Calculated properties

- thermal ALD of CoSi2 on Co/Si-terminated CoSi2(110) from Co(CO)3(NO), then SiH4, doses: 10 Pa for 2 s then 100 Pa for 10 s, with 5 s purges: a mean-field microkinetic model on r2SCAN+rVV10//rev-vdW-DF2 (worse than guessing on published processes) (remark: this model missed its lab check; the model has no sink for the precursor's carbon, so any that stays limits growth; saturation is unsure, as dense layers rebuild the surface; no growth of CoSi2, with solid Si3N4 favoured; that may be false, as this functional puts deposition too far uphill) net GPC (Co, 100 °C) 0.00 atoms/nm², net GPC (Si, 100 °C) 0.00 atoms/nm², net GPC (Co, 200 °C) 0.00 atoms/nm², net GPC (Si, 200 °C) 0.00 atoms/nm², net GPC (Co, 300 °C) 0.00 atoms/nm², net GPC (Si, 300 °C) 0.00 atoms/nm²
- thermal CpCo(CO)2/NH3 ALD of Co on Co(0001), doses: 10 Pa for 2 s then 100 Pa for 10 s, with 5 s purges: a mean-field microkinetic model on r2SCAN+rVV10//rev-vdW-DF2 (worse than guessing on published processes) (remark: this model missed its lab check; the model has no sink for the precursor's carbon, so any that stays limits growth; saturation is unsure, as dense layers rebuild the surface; no growth of Co, with solid C favoured; that may be false, as this functional puts deposition too far uphill) net GPC (Co, 100 °C) 0.00 atoms/nm²